Calculated properties

Q: What does HSE06 hybrid DFT give for CoC4N2H4Cl2(0 1 0) surface (Cmmm) (terminated by 2 H, with Cl beneath, from the bulk band edges)?
A: The ionization potential is 6.62 eV.

Task: estimate the r²SCAN+rVV10 result for In2CuAgTe4(0 0 1) surface (I-4) (terminated by half a plane of Te, with AgIn beneath, from the bulk band edges).
Answer: ionization potential 4.54 eV